Computed values

Q: What does mBEEF give for a neutral nickel monovacancy (site 3 of 4) in PtNi4CuAl6 in P4mm, No. 99 (24-atom supercell, referenced to the pure elements) (remark: doubtful: it includes the strain energy of another functional's geometry)?
A: The E_f is 1.38 eV.